Calculated properties

r²SCAN gives TaMnGe (space group P-62m, #189) a shear elastic modulus of 94 GPa and an elastic modulus (E) of 236 GPa.
r²SCAN gives W9Ru2PtC8 (space group P-6m2, #187) a shear elastic modulus of 208 GPa and an elastic modulus (E) of 524 GPa.
PBEsol predicts that CaLaCoNiAl4 (space group P2_1/m, #11) has a shear elastic modulus of 45 GPa and an elastic modulus (E) of 111 GPa.
r²SCAN predicts that PrNi4Ru (space group Cmmm, #65) has a shear elastic modulus of 62 GPa and an elastic modulus (E) of 164 GPa.
r²SCAN gives ordered In0.5Ga0.5N (space group P-4m2, #115) a shear elastic modulus of 77 GPa and an elastic modulus (E) of 200 GPa.
r2SCAN+rVV10 predicts that Bi2V2WMoO14 (space group P-1, #2) has a shear elastic modulus of 42 GPa and an elastic modulus (E) of 104 GPa.
r2SCAN+U predicts that MnRh2O4 (space group Fd-3m, #227) has a shear elastic modulus of 51 GPa and an elastic modulus (E) of 139 GPa.
r2SCAN+rVV10 gives Na2TiS3 (space group C2/m, #12) a shear elastic modulus of 34 GPa and an elastic modulus (E) of 84 GPa.
r²SCAN predicts that ZrTa2C3 (space group C2/m) has a shear elastic modulus of 217 GPa and an elastic modulus (E) of 526 GPa.
r²SCAN predicts that Ba3IrTe5 (space group P6_3/mcm, #193) has a shear elastic modulus of 12 GPa and an elastic modulus (E) of 31 GPa.
r²SCAN predicts that ScTi2N3 (space group I4/mmm, #139) has a shear elastic modulus of 190 GPa and an elastic modulus (E) of 460 GPa.
r²SCAN predicts that Au2Hf3Zr4N6 (space group R-3m, #166) has a shear elastic modulus of 120 GPa and an elastic modulus (E) of 302 GPa.
r2SCAN+U predicts that Ni12FeO13 (space group R-3) has a shear elastic modulus of 101 GPa and an elastic modulus (E) of 261 GPa.
r²SCAN gives Pb5Hf4ZrO15 (space group R3m, #160) a shear elastic modulus of 66 GPa and an elastic modulus (E) of 171 GPa.
r²SCAN gives Zr5Te4 (space group I4/m) a shear elastic modulus of 35 GPa and an elastic modulus (E) of 90 GPa.
r²SCAN gives RbBiO3 (space group Pnma) a shear elastic modulus of 18 GPa and an elastic modulus (E) of 47 GPa.
r²SCAN gives Ca3Co4Si4 (space group I-43m, #217) a shear elastic modulus of 62 GPa and an elastic modulus (E) of 158 GPa.
r²SCAN predicts that rock-salt HfN (space group Fm-3m) has a shear elastic modulus of 166 GPa and an elastic modulus (E) of 416 GPa. In the lab, it shows a shear modulus of 141 GPa (isotropic average) and a Young's modulus of 420 GPa (ceramic, 298 K, 5% porosity).
r²SCAN predicts that GdAg24InRh6F48 (space group P-1, #2) has a shear elastic modulus of 10 GPa and an elastic modulus (E) of 27 GPa.
r²SCAN gives FeGe16Si6O44(PO4) (space group C2, #5) a shear elastic modulus of 30 GPa and an elastic modulus (E) of 72 GPa.
r²SCAN gives Th2Ir2O7 (space group Fd-3m, #227) a shear elastic modulus of 80 GPa and an elastic modulus (E) of 215 GPa.
r2SCAN+rVV10 gives SnOF2 (space group C2/c, #15) a shear elastic modulus of 43 GPa and an elastic modulus (E) of 101 GPa.
r²SCAN predicts that LiSc6RhBr12 (space group R-3, #148) has a shear elastic modulus of 15 GPa and an elastic modulus (E) of 38 GPa.
r²SCAN gives Os2TaAl (space group Fm-3m, #225) a shear elastic modulus of 163 GPa and an elastic modulus (E) of 413 GPa.